First-principles data

compound & space group & system & functional & result \\
\hline
ordered W0.75Mo0.25C (001) & #44 & - & learned potential, on a structure that it relaxed and DFT didn't & adsorption energy of N by a learned potential, on a structure that it relaxed and DFT didn't -1.27 eV \\
DyGe2Ni & #71 & - & DFT (r2SCAN) & density 8.74 g/cm³; energy above competing phases 9 meV/atom; states at Fermi level 0.37 per eV per atom \\
Li3NaO4Si & #1 & interstitial O & DFT (LDA) & binding energy of one added O atom 0.19 eV; volume that one added O atom takes up 8.6 Å³; change of the cell's net moment with one O atom added 0.00 μB \\
ScZrN2 & R-3m & interstitial H & DFT (r2SCAN) & binding energy of one added H atom -1.46 eV; volume that one added H atom takes up 2.9 Å³; change of the cell's net moment with one H atom added 0.00 μB \\
HRaSbYb & #129 & - & hybrid DFT (HSE06) & calculated band gap 0.75 eV \\
Ba2Ru & #225 & - & r2SCAN+rVV10 & volume 33.3 Å³/atom \\
Ca4P4Si & #218 & - & DFT (r2SCAN) & density 2.49 g/cm³; energy above competing phases -43 meV/atom; cohesive energy 4.18 eV/atom \\
As4Au (100) & #14 & - & learned potential, on a structure that it relaxed and DFT didn't & adsorption energy of O by a learned potential, which relaxed the structure 1.64 eV; adsorption energy of OOH by a learned potential, which relaxed the structure 4.15 eV; adsorption energy of O less that of OOH by a learned potential, which relaxed the structure -2.52 eV \\